DFT results

When a C atom (bonded to 3 C, and to Pd of the surface) of intact adsorbed Ru(EtCp)2 on bare Pd(111) surface (coverage 0.95 × 10¹⁴ cm⁻²) is calculated with PBEsol ΔSCF on r2SCAN+rVV10 geometries (remark: its lab check passed, but had no case like this; partly dissociated, with a bond stretched by over 18%), the core-level C 1s binding energy (from the Fermi level, calibrated to one measured line) is 284.17 eV. We ran ωB97M-V/SMD//B3LYP-D4 on Cd–Se oxidation by H₂O₂(aq) in CdSe modeled as the Cd(OH)(H₂O)₂-SeH cluster (explicit solvation by 3 extra waters, 1 molar etchant, oxidation in more than one elementary step) (remark: this method missed its lab check; probably too high, as this functional overestimates saddles with a long O-O bond; includes the metal's uptake of water; the metal may hold too few waters) and found that its electronic energy of the second transition state relative to the separated reactants (Se-O forms, Cd-Se breaks, O-O breaks and H transfer) is 42.1 kJ/mol. When the etch step (*O)SiF3 + H2O(g) → *OH + SiF3(OH)(g) (H2O breaking the last Si-O back bond; once the site has reacted with 2 HF) on α-cristobalite SiO₂(101) with 4.9 NH₂ per nm² (supercell cross-section 1.63 nm²) is calculated with HSE06-D3(BJ)//r2SCAN+rVV10 with a ωB97M-V cluster correction (remark: not checked against measurements; the surface is metastable, as it has a lower form), the adsorption energy before reaction (negative if bound) is -0.55 eV, the reaction energy (from the separated reactants to the separated products) is 0.56 eV and the reaction energy (from the separated reactants to the adsorbed products, before desorption) is -0.27 eV. We ran TASK on C_O defect near the interface between amorphous HfO₂ and the amorphous InGaZn₄O₇ beneath it (6.2 angstroms inside the InGaZn₄O₇ (amorphous) from interface 1) (remark: one site in one model; shallow levels aren't counted; includes a wider rearrangement of the stack) and found that its stable charge across the gap of amorphous InGaZn4O7 is 6 e. When the etch step ClF(g) → Cl (on the site's own Si) + F (on the site's own Si), with the surface's Si-Si (the named bond) and Si-F parted, and Si-F formed (the first reaction of ClF near the Si-Si back bond of (*Si)3SiF) on Si(111) with a full layer of F, one on each top Si atom (1.15 nm^2 surface supercell) is calculated with rev-vdW-DF2//r2SCAN+rVV10 (remark: r2SCAN+rVV10 missed its lab check on barriers; another bond may react more easily), the activation barrier (from the adsorbed state) is 0.36 eV, the transition-state energy (relative to the separated reactants) is 0.25 eV, the reverse barrier is 3.87 eV and the overall barrier (largest rise from any state to a later one) is 0.36 eV. When V_O with added N near the a-HfO₂/a-SiO₂ interface (2.0 angstroms inside the HfO₂ (amorphous) from interface 1) is calculated with HSE06 (remark: one site in one model; includes a wider rearrangement of the stack; this method missed its lab check), the transition level above valence band of amorphous HfO2 (+3/-1) is 1.53 eV. We ran LAK on r2SCAN geometries on an O atom (bonded to 3 In and 1 Ga; 2.88 Å from the defect) at interstitial H (charge -1; as H on metal; nearest metals Zn at 1.6 Å, In at 1.9 Å, Ga at 2.8 Å, In at 2.9 Å and Ga at 3.0 Å) in non-crystalline In–Ga–Zn oxide with [In]:[Ga]:[Zn] = 4:1:1 (remark: such values missed their lab check; a learned potential made the glass; usually not the lowest form at this charge; includes a lasting rearrangement of the glass) and found that its quadrupole coupling C_Q of ¹⁷O is 3.37 MHz. We ran HSE06 on a pair made of antisite C on the Si sublattice and vanadium replacing Si in 4H-SiC (4H polytype, charge 0, spin 1/2, on the quasi-cubic site of Si and the quasi-cubic site of Si, about C1 symmetry, nucleus: C with 3 Si at 1.87 to 1.88 Å and 1 V at 1.99 Å, 1.99 Å from the atom with the most spin) and found that its principal ¹³C hyperfine value (smallest in size) is -17.7 MHz, its principal ¹³C hyperfine value (middle in size) is -20.0 MHz, its principal ¹³C hyperfine value (largest in size) is -21.4 MHz and its core-polarization part of the isotropic ¹³C hyperfine coupling is 3.21 MHz.